{"formula": "Nb_4 on OH-covered monoclinic HfO2(-111) (terminal OH: 2.3 nm⁻², bridging OH: 2.3 nm⁻²)", "case": "best structure from the search, no reaction with the substrate", "xc": "rev-vdW-DF2", "remark": "the same calculation in r2SCAN+rVV10 missed its lab check; may include a change of the surface itself; rests on an intact structure that is metastable against reacting with the surface", "dissociation energy for loss of one atom as an isolated adatom [eV]": 3.09}
{"formula": "Ta5 cluster adsorbed on monolayer MoSe2", "case": "best structure from the search, no reaction with the substrate", "xc": "GGA-PBEsol", "remark": "the same calculation in r2SCAN+rVV10 missed its lab check; a larger cell may hold a lower, longer shape; rests on an intact structure that is metastable against reacting with the surface; the program warned about an electronic state", "dissociation energy for loss of one atom as an isolated adatom [eV]": 4.19}
{"formula": "5-atom zinc nucleus on the clean ZrN(100) surface", "case": "best structure from the search, no reaction with the substrate", "xc": "RPBE", "remark": "the same calculation in r2SCAN+rVV10 missed its lab check; a larger cell may hold a lower, longer shape; the program warned about an electronic state", "dissociation energy for loss of one atom as an isolated adatom [eV]": 0.38}
{"formula": "Sn_6 cluster on the bare TiSi2(001) surface of the C54 phase", "case": "best structure from the search, no reaction with the substrate", "xc": "r2SCAN+rVV10", "remark": "this method missed its lab check; rests on an intact structure that is metastable against reacting with the surface; the thin slab distorts; the surface is metastable, as it has a lower form", "dissociation energy for loss of one atom as an isolated adatom [eV]": -0.01, "energy cost of dividing into two surface-bound clusters with 3 and 3 atoms [eV]": 0.22}
{"formula": "Sb_4/SiO2(101) (α-cristobalite, 2.4 OSiMe3 nm⁻², 2.4 OH nm⁻²)", "case": "best structure from the search, no reaction with the substrate", "xc": "rev-vdW-DF2", "remark": "the same calculation in r2SCAN+rVV10 missed its lab check; an atom lies within the surface; may include a change of the surface itself; includes the cost of raising sunken adatoms to the surface; includes a change of depth between the clusters", "dissociation energy for loss of one atom as an isolated adatom [eV]": 3.75}
{"formula": "6-atom Al cluster on TiN(111) terminated by a complete F layer at the positions of the next N layer", "case": "best structure from the search, no reaction with the substrate", "xc": "RPBE", "remark": "the same calculation in r2SCAN+rVV10 missed its lab check; the intact adatom is only metastable; a larger cell may hold a lower, longer shape; rests on an intact structure that is metastable against reacting with the surface; a cluster changed between flat and heaped in this method; an idealized termination", "dissociation energy for loss of one atom as an isolated adatom [eV]": 1.80}
{"formula": "molybdenum cluster (n = 5) on a bare monoclinic-phase WO3(001) substrate", "case": "best structure from the search, no reaction with the substrate", "xc": "r2SCAN+rVV10", "remark": "this method missed its lab check; an atom lies within the surface; may include a change of the surface itself; includes the cost of raising sunken adatoms to the surface; rests on an intact structure that is metastable against reacting with the surface", "dissociation energy for loss of one atom as an isolated adatom [eV]": -0.25}
{"formula": "Cu_6 on unpassivated Si(100) p(2×2) (buckled-dimer reconstruction)", "case": "best structure from the search, no reaction with the substrate", "xc": "rev-vdW-DF2", "remark": "the same calculation in r2SCAN+rVV10 missed its lab check; may include a change of the surface itself; an atom lies within the surface; includes the cost of raising sunken adatoms to the surface; the intact adatom is only metastable; rests on an intact structure that is metastable against reacting with the surface", "dissociation energy for loss of one atom as an isolated adatom [eV]": 0.71}